DFT results

When Sr2Mg5Ga3 intermetallic (Amm2, orthorhombic) is calculated with DFT-r2SCAN (remark: doubtful: the cell and its end members may not have kept one structure), the energy of mixing from SrGa4 and SrMg4 in the I4/mmm structure is -116.3 meV/atom.
When Zr3STe5 (P3m1, trigonal) is calculated with rVV10, the density of states within about 0.2 eV of the Fermi level is 0.288 states/eV per atom, the shear modulus (Hill average) is 18.62 GPa, the Young's modulus (Hill average) is 46.43 GPa, the elastic constant C11 is 75.22 GPa, the elastic constant C12 is 18.01 GPa and the elastic constant C13 is 14.97 GPa.
When ordered GaP0.6Sb0.4 (I-4m2, tetragonal) is calculated with DFT-r2SCAN, the transverse speed of sound in a polycrystal is 3.037 km/s and the elastic Debye temperature is 350.3 K.
When NaSbSe2 (R-3m) is calculated with MACE-MPA-0 (machine-learned potential), the volume is 26.7 Å³ per atom.
When Mo4Rh3Pt intermetallic (Fmm2, orthorhombic) is calculated with SevenNet-l3i5 (machine-learned potential) (remark: without LO-TO splitting), the top optical phonon is 200 cm⁻¹.
We ran PET-OMAD-S (machine-learned potential) on calcium telluride (CaTe2) (I4/mcm, tetragonal) and found that its elastic constant C44 is 23.02 GPa and its Poisson's ratio (Hill average) is 0.242.
When ordered AlSeBr0.25Cl0.25I0.5 (P1, triclinic) is calculated with HSE06+D3(BJ), the energy of formation is -1.12 eV per atom.
When Ga2SSe2 (Imm2, orthorhombic) is calculated with HLE17, the calculated band gap is 1.81 eV.
We ran DFT-HSE06 on ordered Ga0.75Al0.25P0.5Sb0.5 (Cmm2, orthorhombic) (+4.5% uniaxial strain along [001]) and found that its longest distance from P to its first shell of neighbours is 2.447 Å and its mean transverse strain is -1.254 %.
When CsTlK2I4 (P2/m) is calculated with r2SCAN+rVV10, the volume is 46.3 Å³ per atom.
We ran SevenNet-l3i5 (machine-learned potential) on BaPtF6 (barium hexafluoroplatinate) (R-3m, rhombohedral) and found that its elastic constant C44 is 18.27 GPa, its Poisson's ratio (Hill average) is 0.320, its longitudinal speed of sound in a polycrystal is 3.417 km/s, its transverse speed of sound in a polycrystal is 1.759 km/s and its elastic Debye temperature is 234.6 K.
When ordered Zn0.2Hg0.8Se (I-4m2, tetragonal) is calculated with DFT-PBEsol, the bulk modulus is 54 GPa.
When Hf3Ru2Pt intermetallic (P4/mmm, tetragonal) (on the lattice of Hf3Ru2Ni) is calculated with SOGGA, the calculated band gap is 0.00 eV.
We ran TASK on ordered In0.6Al0.4P0.6As0.4 (Imm2, orthorhombic) (-2% biaxial strain in the (001) plane) and found that its calculated band gap is 1.88 eV.
When rubidium indium bromide (RbInBr6) (P1, triclinic) is calculated with DFT-HSE06, the calculated smallest direct gap is 3.651 eV, the shear modulus (Hill average) is 1.27 GPa, the Young's modulus (Hill average) is 3.37 GPa, the Poisson's ratio (Hill average) is 0.330, the longitudinal speed of sound in a polycrystal is 1.260 km/s and the transverse speed of sound in a polycrystal is 0.635 km/s.
When PbHgBr2I2 (C2/m, monoclinic) is calculated with DD-PBE0, the calculated smallest direct gap is 2.626 eV.